Computed values

TaMo5 [P-3m1], (10-10) surface, 15.5 Å film by DFT (r2SCAN) => work function 4.04 eV
Lu4SnGe3O14 [R-3m] by hybrid DFT (HSE06) (remark: doubtful: it includes the strain energy of another functional's geometry) => energy relative to the composition-weighted average of Lu2Sn2O7 and Lu2Ge2O7 in their Fd-3m forms 2.924 meV atom⁻¹
AgCu [R-3m], Cd_Cu, 1/16 substitution by DFT (r2SCAN) => average DOS within approximately ±0.4 eV of the Fermi level 0.287 states/eV per atom
Pd3Se2 [R32] by optB88-vdW => average DOS within approximately ±0.2 eV of the Fermi level 0.358 states/eV per atom
Mg2Cd5ZnS8 [Cm] by HISS+SOC => calculated widest DOS gap near the Fermi level E_F 3.210 eV, calculated E_gap (HOMO-LUMO) 3.210 eV
Nb6FeSn2 [P31m], As_Sn, 1/6 substitution by DFT (r2SCAN) => substitution energy E_sub -1.50 eV
monoclinic gadolinia [C2/m], Ta_Gd (site 1 of 3), 1/12 substitution by N12 => total spin moment per cell 75 μB, maximum local spin moment 6.696 μB
HfGe2SiO8 [C2/m], V_Ge×, 24-atom supercell, referenced to the pure elements by hybrid DFT (HSE06) => E_f 11.36 eV
In2Al2SSe3 [Pm] by PBEsol+D3(BJ) => conduction-band effective mass 0.31 m0
CuSbTe [P2_13], S_Te, 1/8 substitution by DFT (r2SCAN) => substitution energy E_sub -0.17 eV
Nb6WAl [Pm-3], Ga_Al, 1/4 substitution by hybrid DFT (HSE06) => average DOS within approximately ±0.4 eV of the Fermi level 0.620 states/eV per atom
LaI3 (lanthanum triiodide) [Cmcm], 2D slab, 2-layer-thick film by r2SCAN+D3(BJ) => valence band maximum below the vacuum level 6.24 eV
ScTi3AsP [Amm2] by PET-OMAD-S (machine-learned potential) => polycrystalline shear modulus in the Voigt-Reuss-Hill approximation 64.98 GPa, VRH-averaged elastic modulus E 166.1 GPa, highest zone-center phonon frequency of the computed cell 364.1 cm-1, energy relative to the composition-weighted average of ScTi3As2 and ScTi3P2 in their I4mm forms 9.225 meV atom⁻¹, Poisson's ratio from the Hill-averaged bulk and shear moduli 0.278, polycrystalline P-wave velocity 6.394 km/s
Mn2CoGa [F-43m], Si_Ga, 1/8 substitution by PBEsol+DMFT => maximum long-time d-shell magnetic moment in the paramagnetic phase 3.328 μB, largest instantaneous d-shell magnetic moment 3.539 μB
CaVAs2O8(100) surface [C2/m], 4.0 Å thin film by DFT (r2SCAN) => valence band maximum below the vacuum level 6.26 eV
NbB4 [C2/m] by hybrid DFT (HSE06) => average DOS within approximately ±0.4 eV of the Fermi level 0.239 states/eV per atom, polycrystalline shear modulus in the Voigt-Reuss-Hill approximation 209.3 GPa, VRH-averaged elastic modulus E 495.1 GPa, Poisson's ratio from the Hill-averaged bulk and shear moduli 0.183, polycrystalline P-wave velocity 10.36 km/s, transverse acoustic velocity v_T in polycrystalline form 6.451 km/s
Mg4La2RhAg [Amm2], Y_La (13-fold site), 1/8 substitution by r2SCAN+SOC => average DOS within approximately ±0.4 eV of the Fermi level 0.566 states/eV per atom
Cu6Zn(10-11) surface [R-3], 12.7 Å thin film by hybrid DFT (HSE06) => calculated VBM–CBM gap 0.00 eV
TaPd6Al [P4/mmm], V_Ta×, 32-atom supercell, referenced to the pure elements by hybrid DFT (HSE06) (remark: doubtful: it includes the strain energy of another functional's geometry) => E_f 3.14 eV
Ag3BrI2(100) surface [Imm2], 11.3 Å thin film by TASK => CBM depth below vacuum 3.40 eV
hexagonal hafnium diboride by SCAN => average DOS within approximately ±0.4 eV of the Fermi level 0.086 states/eV per atom
MoPt2(100) surface [Immm], 5.5 Å thin film by DFT (PBEsol) => γ_surf 2.53 J/m2
Y2Pt6Al(001) surface [C2/m], 6.0 Å thin film by DFT (PBEsol) => calculated VBM–CBM gap 0.00 eV
Mg3RhAl3Si2 [P31m], B_i×, 54-atom supercell, referenced to the pure elements by LAK (remark: doubtful: it includes the strain energy of another functional's geometry) => E_f 0.80 eV